Calculated properties

At the Stillinger-Weber (force field) level, ordered Cd0.6Hg0.4Se [No. 119] shows a volume of 27.9 Å³/atom.

At the hybrid DFT (HSE06) level, Mg2PbSiSb4 [No. 82] (biaxially strained by +1.6% in the (001) plane) shows a calculated smallest direct gap of 0.742 eV, an energy relative to the unstrained cell of 2.687 meV/atom and a mean in-plane stress, positive in tension of 0.808 GPa.